Calculated properties

Compound  Symmetry  System  Method  Remark  Result
HfO2  Pca21  Ta on Hf's site, charge -1, spin 1, about C1 symmetry, nucleus: O with 3 Hf at 2.03 to 2.14 Å, 3.54 Å from the atom with the most spin  r2SCAN on HSE06 geometries  the electron may be partly the host's own; in a test radical the isotropic part was over 25% off the all-electron value  ¹⁷O hyperfine coupling (Axx + Ayy + Azz)/3 -5.79 MHz; ¹⁷O dipolar hyperfine coupling T (A∥ = a_iso + 2T) -1.09 MHz
ordered In0.75Al0.25As  P-43m  In-site Bi, ordered alloy  G0W0@r2SCAN + r2SCAN+rVV10 relaxation energies  spin-orbit coupling matters here, and is left out; a charge may not be stable; not converged with the cell's size; not checked against measurements  (+1/+2) double donor level above the valence band 0.33 eV
dimolybdenum nitride  I41/amd  Pd_i migration  optB86b-vdW on r2SCAN geometries  not checked against measurements; the host's order may not be its lowest; the perfect host can distort, which makes this less sure; a lower, disordered structure isn't counted  Em in the (001) plane 2.20 eV; migration barrier in all three dimensions 2.20 eV; formation energy of the highest transition state for Pd migration, referenced to bulk Pd 6.22 eV
CH3CH2OH(ads) → CH2CH2OH(ads) + H(ads) on Mo(110) at a PF3 precoverage of 3.6 nm⁻²  -  surface cell area 1.12 nm²  harmonic transition-state theory on r2SCAN+rVV10//rev-vdW-DF2  the same calculation in rev-vdW-DF2 missed its lab check on clean surfaces' barriers  log10 of the rate constant of the forward reaction in s⁻¹ at 200 °C 7.9; log10 of the rate constant of the forward reaction in s⁻¹ at 300 °C 8.7; log10 of the rate constant of the forward reaction in s⁻¹ at 400 °C 9.2; log₁₀(k_−1/s⁻¹), reverse step, per site with θ = 1 for each reacting adsorbate, T = 300 °C 2.2
OCCH2CC(O)O* → CH2CC(O)O* + CO* on Ir(100)  -  -  RPBE//rev-vdW-DF2  -  energy barrier for the surface reaction from the adsorbed initial state 0.72 eV
titanium-doped Hf0.75Zr0.25O2 in the polar Pca2_1 phase, Ti on 3.12% of cation sites  -  zero external stress, random alloy modelled by one Hf23Zr8TiO64 SQS  r2SCAN+rVV10  not checked against measurements  a-axis length 5.236 Å; b-axis lattice parameter 5.020 Å; c-axis length 5.046 Å
interstitial H in amorphous In-Ga-Zn oxide (In:Ga:Zn = 1:2:1)  -  mean over sites  HISS + transition-state theory with r2SCAN prefactors  a learned potential made the glass; not checked against measurements; in r2SCAN it would probably ionise first at some sites  log10(rate/s⁻¹) at T = 100 °C, metal-bound H hopping to another metal by the lowest-barrier path, charge -1 0.6
scandium trialuminide  Pm-3m  L1_2, 4 GPa constant pressure, shear in the [11-2] direction on the (111) plane, other stress components relaxed, stress and strain referenced to the state under pressure  r2SCAN  not checked against measurements  theoretical strength in shear τth (first local maximum of the Cauchy stress) 8.21 GPa; engineering shear strain γ at the ideal shear strength 19.8 %
O dangling bond (backbond to one Si) near the SiO2/strained-Si0.5Ge0.5(001) interface, Si0.5Ge0.5 strained to Si  -  5.3 Å into the amorphous SiO2 from interface 1, total charge 0, reaction: O-H → bare O + H on a nearby anion  RPBE + transition-state theory with a kT/h prefactor  one path at one site in one model; not checked against measurements  base-10 logarithm of the zero-point-corrected forward rate in s⁻¹ at 125 °C -20.0; base-10 logarithm of the zero-point-corrected forward rate in s⁻¹ at 400 °C -6.3; log10(k_reverse [s⁻¹]) at 125 °C, incl. ZPE 9.1; log10(k_reverse [s⁻¹]) at 400 °C, incl. ZPE 10.9
C  Fd-3m  Ag on C's site, charge -1, spin 1, about C3v symmetry  DD-PBE0 on HSE06 geometries  -  spin population summed over all Ag atoms 0.40 electrons; spin population summed over all C atoms 1.60 electrons
AlH3(N(CH3)3) adsorbed on Al-terminated γ-TiAl(110) precovered with 3.7 N(CH3)2 per nm²  -  1.37 nm² cell  r2SCAN+rVV10//rev-vdW-DF2  the same calculation in rev-vdW-DF2 missed its lab check on clean surfaces; the layer rearranges into a higher form than its reference, and a lower one may exist; an adsorbed state may be short-lived; the slab's lower magnetic state isn't used  adsorption energy E_ads (negative = bound) -1.60 eV; adsorption energy relative to that on the clean surface (positive = destabilized) 0.56 eV
the gas-phase dissociative electron attachment e⁻ + Co(vtms)(CO)(NO) → Co(vtms)(CO)⁻ + NO  -  vtms: vinyltrimethylsilane  ωB97M-V//ωB97X-D3(BJ)  not checked against measurements; spin-contaminated; a ground state's spin is unsure  thermochemical threshold Eth(0 K) 1.02 eV
the transition state for diffusion of F into the N-terminated ε-TaN(10-11) surface  -  the most weakly bound atom of an adsorbed layer of 4.8 F atoms/nm² (4 per cell), with the others left on the surface, between its most stable site up to 2.15 Å deep and that 2.15 to 4.3 Å deep  rev-vdW-DF2  the saddle leads to a state with a displaced host atom  magnitude of the largest host-atom displacement from all F in the simulation cell 1.48 Å; lattice distortion energy of the host per cell, induced by all F atoms together 3.12 eV
Ge dangling bond back-bonded to two Ge and one O near the HfO2/Ge(001) interface  -  0.4 Å into the Ge from interface 2, the lower (001) face of Ge against HfO2, total charge 0, reaction: Ge-H + HF → Ge-F + H2  r2SCAN+rVV10  one path at one site in one model; an end point may not be fully relaxed; may include a change elsewhere in the stack; not checked against measurements  ΔE of reaction, isolated reactants to isolated products -0.20 eV
SiH2(NEt2)2 adsorbed on amorphous Al2O3 with 7.2 F per nm²  -  0.45 intact molecules per nm²  r2SCAN+rVV10  one small patch, and a learned potential made the glass; the surface is metastable, as it has a lower form  shortest N(adsorbate)-Al(surface) bond length 2.02 Å; largest-magnitude change in Si-N bond length on adsorption (signed) 0.131 Å; largest-magnitude change in C-N bond length on adsorption (signed) 0.063 Å; largest-magnitude change in Si-H bond length on adsorption (signed) -0.019 Å
fluorinated bixbyite In2O3(111), F areal density 10.1 × 10¹⁴ cm⁻²  -  etch step HBr(g) → Br (on 1 In) + H (on 1 O) (HBr splitting its H-Br bond, starting over In and O), 1.78 nm² surface cell  r2SCAN+rVV10  not checked against measurements; no saddle was found; the surface has many forms, and lower ones may exist  reaction barrier with respect to the path's starting point 0.00 eV
Mo2N (fcc metal with ordered N in half of its octahedral holes)(001) / fcc Rh(111) junction  -  stack given from the bottom upwards, 5:15 matched surface cells, coherency strain up to 1.9%, azimuthal misorientation 4° between successive crystals' close-packed rows  RPBE  the same calculation in r2SCAN missed its lab check; an idealized interface  interfacial work of adhesion between the Mo2N underlayer and the Rh overlayer 2.77 J/m²
amorphous In-Zn oxide (In:Zn = 1:2)  -  O atom (bonded to 2 In and 2 Zn; to 1 In and 3 Zn without the defect; 2.72 Å from the defect) at an O vacancy with one H 3.9 Å away (charge -1; as H on metal; the missing O was bonded to 1 In and 3 Zn; the metals nearest to the vacant site are In at 1.7 Å, Zn at 1.8 Å, In at 2.4 Å, In at 2.5 Å and Zn at 3.2 Å)  HSE06 on r2SCAN geometries  such values missed their lab check; a learned potential made the glass; it may ionize in a larger cell; metals trap two of the electrons, and in HSE06 such forms are almost never as stable as charge +1; includes a lasting rearrangement of the glass; the sign means little, as η is near 1  ¹⁷O NMR quadrupolar coupling parameter C_Q 2.23 MHz
amorphous ternary oxide containing gallium and zinc in a mole ratio of 1 to 5  -  13 O atoms (those within 4 Å of the defect) at an O vacancy holding two H (charge 0; as two H on metals; the missing O was bonded to 2 Ga and 1 Zn; nearest metals Ga at 1.8 Å, Zn at 2.0 Å, Ga at 2.8 Å, Zn at 3.2 Å and Zn at 3.3 Å)  r2SCAN  not checked against measurements; a learned potential made the glass; includes a lasting rearrangement of the glass  mean O 1s ΔBE (initial state, same atoms, defective minus defect-free) 0.10 eV
amorphous Ga-Zn oxide (Ga:Zn = 1:1)  -  Ga atom (neighbours O at 1.82, 1.83, 1.83 and 1.86 Å; nearest metal Ga at 3.00 Å; 4.67 Å from the defect) at an O vacancy holding one H (charge 0; as H on metal; the missing O was bonded to 3 Ga; nearest metals Ga at 1.9 Å, Ga at 2.0 Å, Ga at 2.4 Å, Zn at 2.9 Å and Zn at 3.4 Å)  HSE06 on r2SCAN geometries  not checked against measurements; a learned potential made the glass; it may ionize in a larger cell; this method's Ga and In couplings were 30 to 70% too small in two measured radicals; the isotropic part lacks core polarization; this form is never the stable one in HSE06  isotropic hyperfine parameter for ⁶⁹Ga 93.0 MHz; ⁶⁹Ga hyperfine tensor principal component with the smallest absolute value 90.0 MHz; gallium-69 principal hyperfine parameter A of intermediate magnitude 91.0 MHz; ⁶⁹Ga hyperfine coupling Azz (largest-magnitude principal value) 98.0 MHz
cobalt metal  P63/mmc  under (10-10)[-12-10] shear, all other stress components relaxed  r2SCAN  not checked against measurements; the functionals may not fail in the same way; this functional wrongly puts hcp cobalt above fcc, which may make its peak early  engineering shear strain γ at the ideal shear strength 4.9 %
single He atom inserted into amorphous MoN  -  mean over sampled cells, zero-point vibrations neglected  PBEsol on rescaled r2SCAN geometries  not checked against measurements; an unconverged hop may be higher; the chain of hops may not join up in DFT; a lower path may have been missed; for H in metallic glasses such barriers are mostly above the measured ones; a learned potential made the glass  activation energy of permeability per atom relative to He gas 3.73 eV; diffusion activation energy 2.82 eV
Os-Al compound OsAl  Pm-3m  Al-site Si  r2SCAN  -  Si Bader charge 1.00 e; Si site moment, m(Si) 0 μB; trace of the relaxation volume tensor -2.0 Å^3; d_min(Si-Os) 2.54 Å; d_min(Si-Al) 3.03 Å
GeO2 glass  -  reaction Ge-O + NH3 → Ge-NH2 + H-O of one molecule with one Ge-O bond, breaking one 1.75 Å bond, chosen for its low saddle-point energy, between an attacked Ge with 4 O ligands and a leaving O linking 2 Ge at an angle of 160°  rev-vdW-DF2 on r2SCAN+rVV10 geometries  barely checked against measurements; a learned potential made the glass; probably about 0.2 eV too low, to judge by coupled cluster on molecules; the product is barely a minimum  transition state energy ETS (referenced to the free gas and pristine glass) -0.17 eV; reaction barrier measured from the molecule's most stable state beside the bond 0.92 eV